{"formula": "Hf₂VS₄Te₂", "case": "substitutional P on the S site (P_S) (next to 1 Hf and 2 V) in a sheet, site fraction 1/12", "xc": "HSE06", "total magnetic moment per cell [μ_B]": 4.466, "largest on-site spin moment [μ_B]": 1.711}
{"formula": "AgCr₄AlS₈", "sg": "F-43m", "case": "neutral Cr vacancy (V_Cr), 28 atoms per supercell", "xc": "PBEsol", "remark": "not the ground state", "total magnetic moment per cell [μ_B]": 18, "largest on-site spin moment [μ_B]": 2.706}
{"formula": "Ba₂CrNbO₆", "sg": "Fm-3m", "case": "neutral O vacancy (V_O), 40 atoms per supercell", "xc": "TM", "remark": "not the ground state", "total magnetic moment per cell [μ_B]": 12, "largest on-site spin moment [μ_B]": 3.076}
{"formula": "Cs₂PbF₆", "sg": "P-3m1", "case": "neutral Cs vacancy (V_Cs), 27 atoms per supercell", "xc": "r2SCAN+rVV10", "total magnetic moment per cell [μ_B]": 1, "largest on-site spin moment [μ_B]": 0.102}
{"formula": "ordered Mg₀.₃₇₅Cd₀.₃₇₅Zn₀.₂₅Se", "sg": "P-4", "case": "substitutional Sb on the Cd site (Sb_Cd) (site 2 of 2), site fraction 1/6", "xc": "r2SCAN+rVV10", "remark": "doubtful: the moment doesn't fit the electron count, so bands are partly filled on this k-mesh", "total magnetic moment per cell [μ_B]": 0.704, "largest on-site spin moment [μ_B]": 0.252}
{"formula": "Ga₂Te₅", "sg": "I4/m", "case": "substitutional Pb on the Ga site (Pb_Ga), site fraction 1/16", "xc": "WC", "remark": "doubtful: the moment doesn't fit the electron count, so bands are partly filled on this k-mesh", "total magnetic moment per cell [μ_B]": 0.628, "largest on-site spin moment [μ_B]": 0.093}
{"formula": "GeSi₅", "sg": "Cc", "case": "neutral Si vacancy (V_Si) (site 1 of 5), 72 atoms per supercell", "xc": "LDA", "remark": "doubtful: the moment doesn't fit the electron count, so bands are partly filled on this k-mesh", "total magnetic moment per cell [μ_B]": 0.504, "largest on-site spin moment [μ_B]": 0.203}
{"formula": "orthorhombic Ba₂SiO₄", "case": "substitutional Fe on the Si site (Fe_Si), site fraction 1/4", "xc": "PBEsol+U", "total magnetic moment per cell [μ_B]": 4, "largest on-site spin moment [μ_B]": 3.345}
{"formula": "ordered Mg₀.₂₅Cd₀.₂₅Zn₀.₅S", "sg": "I-42m", "case": "substitutional Cu on the Zn site (Cu_Zn), site fraction 1/8", "xc": "r²SCAN", "total magnetic moment per cell [μ_B]": 1, "largest on-site spin moment [μ_B]": 0.388}
{"formula": "ordered Ga₀.₂Al₀.₈P₀.₈As₀.₂", "sg": "I-4", "case": "neutral Ga vacancy (V_Ga), 40 atoms per supercell", "xc": "OFR2", "total magnetic moment per cell [μ_B]": 3, "largest on-site spin moment [μ_B]": 0.261}
{"formula": "PdCuGaO₄", "sg": "Imma", "case": "neutral Ga vacancy (V_Ga), 28 atoms per supercell", "xc": "r2SCAN+D3(BJ)-ATM", "total magnetic moment per cell [μ_B]": 3, "largest on-site spin moment [μ_B]": 0.536}
{"formula": "ordered CuGa₀.₅Al₀.₅O₂", "sg": "Pmma", "case": "neutral Ga vacancy (V_Ga), 32 atoms per supercell", "xc": "PBEsol", "total magnetic moment per cell [μ_B]": 3, "largest on-site spin moment [μ_B]": 0.260}